Computed values

Formula; System; Method; Remark; Result
adlayer of cod on Al/Cu-terminated η2-CuAl(001) (axes b < c < a); 1.23 nm² cell, cod: 1,5-cyclooctadiene; RPBE//rev-vdW-DF2; "not checked against measurements; a forced packing, past saturation"; average binding energy per adsorbate at 4.1 per nm², with negative meaning bound 1.77 eV
molecularly adsorbed 1,3-cyclohexadiene on Ir (100); 1.19 nm² cell, chd: 1,3-cyclohexadiene; r2SCAN+rVV10//rev-vdW-DF2; not checked against measurements; "average binding energy per adsorbate at 0.8 per nm², with negative meaning bound -3.39 eV; average binding energy per adsorbate at 1.7 per nm², with negative meaning bound -3.37 eV; average binding energy per adsorbate at 2.5 per nm², with negative meaning bound -2.86 eV; average binding energy per adsorbate at 3.4 per nm², with negative meaning bound -2.64 eV"